First-principles data

crystal & system & functional & remark & isotropic component of the aluminum-27 hyperfine interaction [MHz] & ²⁷Al anisotropic hyperfine constant b (A∥ = a + 2b) [MHz] \\
\hline
alpha-Al$_2$O$_3$ & Ge on the Al site adjacent to an O vacancy defect ($\mathrm{Ge_{Al}}$–$\mathrm{Vac_{O}}$), charge -2, spin 1/2, about C1 symmetry, nucleus: Al with 5 O at 1.87 to 2.05 Å, 2.34 Å from the atom with the most spin & DD-PBE0 on HSE06 geometries & the isotropic part lacks core polarization & 37.8 & 4.05 \\